First-principles data

| compound | space group | system | method | remark | result |
|---|---|---|---|---|---|
| uncoated AlN(101̄0) substrate | - | ordered monolayer of the sulfonic acid C18H38O3S (R-SO3H → RSO3* + H*, R = octadecyl, H* on a surface anion), coverage 4.32 molecules nm⁻², 2 per surface cell | rev-vdW-DF2 | this kind of calculation missed its lab check; such tilts were far too large | average inclination of the tails to the substrate normal 42 deg |
| cleavage of the Si–O bond by H₃PO₄ in water for the Si(OSiH₃)F₂-OSiH₃ cluster model of SiO₂ | - | extra explicit waters: 6, etchant: 1 M, mechanism: associative | LC-ωPBE-D3(BJ)/SMD//B3LYP-D4 | this method missed its lab check | complexation free energy at 25 °C (reactant complex minus separated reactants) 28.9 kJ/mol; ΔG_TS1 vs. isolated reactants (Si–O bond making plus 2 H transfers, T = 25 °C) 52.2 kJ/mol; ΔG of the first intermediate (adduct) vs. separated reactants at 25 °C 34.0 kJ/mol; Gibbs free energy change from the isolated reactants to the second transition state (involving 3 H transfers) at 25 °C 59.9 kJ/mol; ΔG(separated reactants → adduct Int2) at 25 °C 61.0 kJ/mol; Gibbs free energy change from the isolated reactants to transition state 3 (silicon–oxygen bond scission) at 25 °C 67.5 kJ/mol |
| amorphous In-Ga-Zn-O (In:Ga:Zn = 1:3:6) | - | O atom (bonded to 1 In, 1 Ga and 1 Zn at 1.81 to 2.07 Å), melt-quench model no. 7, without defects | r²SCAN | such values missed their lab check; a learned potential made the glass | ¹⁷O quadrupole coupling C_Q (eQV_zz/h) 5.49 MHz; asymmetry parameter η of the electric field gradient tensor 0.27 |
| amorphous In-Ga-O with In:Ga = 3:1 | - | O atom (bonded to 2 In and 2 Ga; 2.84 Å from the defect) at interstitial H (charge -1; as H on metal; nearest metals Ga at 1.6 Å, Ga at 2.9 Å, In at 2.9 Å, In at 3.0 Å and Ga at 3.2 Å) | HSE06 on r2SCAN geometries | such values missed their lab check; a learned potential made the glass; usually not the lowest form at this charge | ¹⁷O quadrupole coupling C_Q (eQV_zz/h) -2.98 MHz |
| reaction Al(iPr-amd)(CH3)* → Al(iPr-amd)* + CH3* on Al/Cu-terminated η2-CuAl(001) (axes b < c < a) | - | iPr-amd: N,N'-diisopropylacetamidinate | rev-vdW-DF2 | this method missed its lab check; the barrier may be far too high, as the path may not begin at the reactant's lowest pose | Ea from the adsorbed reactant 1.17 eV |
| Co | Fm-3m | adsorbed atomic N on the (111) surface, unreconstructed, with the B step (close-packed, with a triangular microfacet), on the vicinal (332) surface with terraces 11.3 Å wide, one N per 7.3 Å of step, with N at the step, bonded to 1 Co of the terrace, 1 Co of the step's edge and 2 Co of the step's foot | GGA-PBEsol | - | height relative to the unrelaxed step edge -0.87 Å; signed horizontal distance from the ideal, unrelaxed step edge (downhill positive) 1.49 Å; minimum N-Co distance 1.78 Å |
| ZrSi₂ | Cmcm | vacancy-mediated Mo diffusion, on Zr's site, paired with a Zr vacancy, axes c < a < b | r²SCAN | - | molybdenum Bader net charge in the minimum-energy state 0.39 e; magnetic moment of the molybdenum atom in the minimum-energy configuration 0 μB; defect-induced volume change upon relaxation, lowest-energy state -17.4 Å3; minimum Mo-Si distance in the ground state 2.58 Å |
| a 6-atom Zn cluster on monolayer 1T-HfS2 | - | lowest flat-lying form | r2SCAN+rVV10 | - | closest Zn···Zn contact within the cluster 2.43 Å; min. distance to a surface sulfur atom 2.55 Å; total Bader charge of the cluster 1.45 e; Σm_Hirshfeld over the cluster atoms (spin only) 0.0 μB; cluster adhesion energy referenced to the unrelaxed gas-phase cluster in its supported shape (positive means bound) 4.52 eV |
| (001)-oriented polar orthorhombic Hf₀.₅Zr₀.₅O₂ (space group Pca2_1) between short-circuited (111)-oriented nickel electrodes | - | ferroelectric: ordered alloy, 8 cation layers, single domain, electrodes: FCC Ni strained to the ferroelectric, interfaces: abrupt, polarization reference: cubic fluorite | PBEsol on r2SCAN+rVV10 geometries | not checked against measurements | normal component of the electric field within the film (negative if directed against the polarisation) 3.8 MV/cm |
| Co substituting for Si at the Σ9 (221)[1-10] symmetric tilt grain boundary in fluorite CoSi2 | - | 0.79 solute atoms per nm² | r²SCAN | a lower, rearranged form isn't counted | shortest Co–Si interatomic distance 2.31 Å; minimum Co–Co separation 2.61 Å; Bader-analysis charge state of the cobalt solute (negative = electrons gained) 0.05 e; solute-induced expansion normal to the boundary (relative to the clean boundary) -0.03 Å |
| N_O defect near the interface between amorphous Al₂O₃ and the amorphous In₃GaZn₂O₈ beneath it | - | 0.1 Å into the amorphous In3GaZn2O8 from interface 1, at a site bonded to 1 Al + 1 Ga + 1 In, Fermi level at the VBM of amorphous In3GaZn2O8, against N2 molecules and O2 molecules | r²SCAN | one site in one model; includes a wider rearrangement of the stack; its depth differs with its charge; not checked against measurements | defect formation energy in charge state +2 2.78 eV |
| added rhodium atom in amorphous SiOₓ at x = 1.75 | - | charge state q = 0, lowest-energy site per supercell, averaged over supercells | r2SCAN+rVV10 on r2SCAN geometries | not checked against measurements; the glass is a bond-switching model | formation energy in the Rh-rich limit (bulk Rh reference) 2.35 eV; solution energy with a gas-phase Rh atom as reference -3.44 eV |
| the aqueous cleavage of the Si-H bond of Si(SiH3)(OH)2-H (a cluster model of silicon) by acid hydrolysis with H3O⁺ | - | 3 further explicit waters, etchant at 1 mol/L, direct path with no adduct | PBE0-D3(BJ)/SMD//B3LYP-D4 | this method missed its lab check; the change with temperature is unreliable; probably too high, as the hydronium must stay beside the bond | log₁₀(k_TST/s⁻¹) per bond (80 °C, [etchant] = 1 M) -4.2; log₁₀(k_TST/s⁻¹) per bond (160 °C, [etchant] = 1 M) -2.8 |
| amorphous Ga-Zn-O with Ga:Zn = 1:5 | - | O atom (neighbours Zn at 1.90 Å (which has 4 O), Zn at 1.91 Å (3 O), Zn at 1.94 Å (4 O), Zn at 2.07 Å (4 O); 3.23 Å from the defect) at an O vacancy holding two H (charge 0; as two H on metals; the missing O was bonded to 1 Ga and 3 Zn; nearest metals Ga at 1.8 Å, Zn at 2.0 Å, Zn at 2.7 Å, Zn at 2.8 Å and Zn at 3.1 Å) | r²SCAN | not checked against measurements; a learned potential made the glass; with the core hole its sign may differ | initial-state contribution to the O 1s binding energy shift from the average over O atoms in the defect-free film -0.07 eV; initial-state ΔBE(O 1s) vs. the same atom without the defect 0.36 eV |
| clean bixbyite In₂O₃(111) surface | - | surface In atom (bonded to 5 O, and to Cl of the adsorbate; 0.9 Å below the adsorbate-free surface's top heavy atom; one of 2 alike) beside reacted TiCl4 (split into Cl3Ti (on In and O) and Cl (on In)), coverage 0.56 × 10¹⁴ cm⁻² | PBEsol ΔSCF on r2SCAN+rVV10 geometries | its lab check passed, but had no case like this; other products may be lower | indium 3d5/2 core-electron binding energy shift (ΔCEBE) from the same level in the substrate 0.30 eV |
| the aqueous conversion of [WO3(C2H4NO2)(C2H5NO2)]⁻ (distorted octahedral, singlet, ligand bound by 1 amine N and 2 carboxyl O, protonated at amine N) to [WO2(C2H4NO2)2(OH)]⁻ (octahedral, singlet, ligand bound by 2 amine N and 1 carboxyl O) | - | balanced by liquid water; ligand, in any protonation state: glycinate | r2SCAN-D4/SMD//B3LYP-D4 with no outer waters | not checked against measurements | ΔG⦵ at 25 °C 17.7 kJ/mol |
| the product complex of the gas-phase abstraction ReCl5 + SiCl3 → ReCl4 + SiCl4 | - | quartet | ωB97X-V | - | scissile Re–Cl bond distance 2.76 Å; Mayer bond order of the reaction's scissile Re–Cl bond 0.24; r(Si–Cl) for the bond made in the reaction 2.06 Å; Si–Cl Mayer BO (bond made in the reaction) 1.11 |
| clean Si(100)-p(2×2) surface with asymmetric dimers | - | Cl atom (bonded to Mo, and to Si of the surface) of intact adsorbed MoO2Cl2, coverage 0.85 × 10¹⁴ cm⁻² | r2SCAN+rVV10 | at best metastable, as a reacted form is lower | interatomic distance between bonded Cl and Mo atoms 2.54 Å; distance from adsorbate Cl to the bonded surface Si atom 2.27 Å; vertical offset Δz from the highest non-H atom of the pre-adsorption surface 1.4 Å |
| an extra Co atom in amorphous GeSe | - | Fermi level at mid-gap | r²SCAN | not checked against measurements; a learned potential made the glass; an electronic state is unsure | q of the most stable charge state 0.00 e |
| short-circuited TiN(111)/Hf₀.₅Zr₀.₅O₂(001)/TiN(111) capacitor with a polar Pca2_1 film and Ti-terminated electrodes | - | 8 cation planes thick, ordered alloy, rock-salt TiN strained to fit the film, abrupt single-domain model, polarization counted from cubic fluorite, with 1/2 O added and 1/2 H added for each outermost cation at its top interface, at the top electrode | TASK on r2SCAN+rVV10 geometries | the same calculation in r2SCAN+rVV10 missed its lab check; includes any change in the interface's bonding | change in electron barrier height on polarisation reversal (pointing away from the electrode minus towards it) -0.20 eV |
| NH₂(ads) on Ir(100) | - | simulation cell of 1.19 nm² in the surface plane | RPBE//rev-vdW-DF2 | the surface itself rearranges; a forced packing, past saturation | average formation energy per adsorbate at a coverage of 14.3 nm⁻², relative to gas-phase NH₃ and H₂ 0.71 eV |
| SiO₂ (amorphous, 4.1 surface OH per nm²) | - | surface O atom (bonded to Si, and to Ti of the adsorbate; 0.5 Å below the adsorbate-free surface's top heavy atom; one of 2 alike) beside the adsorbed product of the step O-H* + O-TiBr3* → (O)2TiBr2* + HBr (earlier: TiBr4 binds at O-H and loses Br as HBr), coverage 0.69 × 10¹⁴ cm⁻² | PBEsol ΔSCF on r2SCAN+rVV10 geometries | its lab check passed, but had no case like this; one small patch, and a learned potential made the glass; the surface is metastable, as it has a lower form; the product may have lower forms | binding energy Eb of the oxygen 1s level with respect to the vacuum level of the surface without adsorbates (calibrated to one measured line) 537.35 eV; oxygen 1s core-electron binding energy shift (ΔCEBE) from the same level in the substrate -0.81 eV |
| mono-H-terminated Ge(110), one H per top-layer Ge | - | etch step (*Ge)GeF3 + F(g) → *Ge• + GeF4(g) (F• breaking the last Ge-Ge back bond; once the site has reacted with 2 HF), lateral cell area of 1.36 nm² | rev-vdW-DF2//r2SCAN+rVV10 | not checked against measurements | reaction energy from the separated reactants to the separated products -3.55 eV; ΔE_rxn (separated reactants → adsorbed products, before desorption) -3.79 eV; E_des(product) 0.23 eV |
| cleavage of the Si–Si bond in the Si cluster model Si(SiH₃)F₂-SiH₃ by aqueous F⁻ | - | extra explicit waters: 2, etchant: 1 M, mechanism: associative | ωB97M-V/C-PCM//B3LYP-D4 | this method missed its lab check | Gibbs energy of activation at 25 °C taken as the largest increase from the reactants or any preceding minimum 53.2 kJ/mol; log₁₀(k_TST/s⁻¹) per bond (25 °C, [etchant] = 1 M) 3.5 |